formula; case; functional; remark; result
Ge(111) with top-site H termination (one H per top Ge atom) and 0.8 I per nm² substituted for H; reaction H(surface) + HI(g) → I(surface) + H2(g), A = 1.25 nm² per surface cell; RPBE//r2SCAN+rVV10; r2SCAN+rVV10 missed its lab check on metals; avg. reaction energy, zero to current coverage -0.80 eV
initially bare Si0.5Ge0.5(100), with buckled dimers (p(2×2)), after adsorbing 3.3 Br per nm²; reaction 1/2 Br2(g) → Br(surface), 1.23 nm² cell; RPA@PBEsol//r2SCAN+rVV10; "r2SCAN+rVV10 missed its lab check on metals; one random arrangement of the alloy"; avg. reaction energy, zero to current coverage -2.12 eV
MgO(100), starting from the clean surface, with 5.7 O per nm² each exchanged for 2 Br; reaction O(surface) + 2 HBr(g) → 2 Br(surface) + H2O(g), A = 1.41 nm² per surface cell; RPBE//r2SCAN+rVV10; "not checked against measurements; a rebuilt layer, which a real surface needn't reach"; "avg. reaction energy, zero to current coverage -0.40 eV; mean energy of reaction for raising the coverage from 2.8 per nm² to this value -0.27 eV"
O/Pt(111) with 22.5 O atoms nm⁻² adsorbed on the originally clean surface; reaction 1/2 O2(g) → O(surface), A = 0.80 nm² per surface cell; r2SCAN+rVV10; "this method missed its lab check; a rebuilt layer, which a real surface needn't reach; r2SCAN+rVV10's magnetism here may be an artefact"; "avg. reaction energy, zero to current coverage -0.85 eV; mean energy of reaction for raising the coverage from 15.0 per nm² to this value -0.74 eV"